First-principles data

formula & symmetry & system & theory & remark & Seebeck coefficient at 300 K and a carrier concentration of 1e+18 cm⁻³ [μV/K] & Seebeck coefficient at 300 K and a carrier concentration of 1e+19 cm⁻³ [μV/K] & Seebeck coefficient at 300 K and a carrier concentration of 1e+20 cm⁻³ [μV/K] & Seebeck coefficient at 300 K and a carrier concentration of 1e+21 cm⁻³ [μV/K] \\
\hline
Ba2Cu2S3 & C2/m & electrons & r2SCAN with spin–orbit coupling & The undoped crystal's own electrons and holes change the coefficient by 10 μV/K or more up to 10¹⁹ per cm³ at 900 K, and the second set's often at heavier doping and lower temperature too. Those values hang on the gap, and on giving electrons and holes the same relaxation time. r2SCAN usually makes a gap too narrow. HSE06 gives these bands a gap of 1.49 eV & -448 & -254 & -94 & -22 \\
orthorhombic Sr2ZnF6 & Cmce & p-type conduction & HSE06 with spin–orbit coupling & The holes are so heavy that they may hop rather than move in bands, which the calculation assumes & 811 & 612 & 414 & 215 \\
2H-MoSeS & P63mc & p-type conduction & HSE06 with spin–orbit coupling & - & 456 & 262 & 103 & 29 \\
triclinic SnS & P-1 & p-type conduction & r2SCAN with spin–orbit coupling & The undoped crystal's own electrons and holes change the coefficient by 10 μV/K or more up to 10¹⁸ per cm³ at 900 K, and the second set's often at heavier doping and lower temperature too. Those values hang on the gap, and on giving electrons and holes the same relaxation time. r2SCAN usually makes a gap too narrow. HSE06 gives these bands a gap of 0.99 eV & 424 & 236 & 100 & 24 \\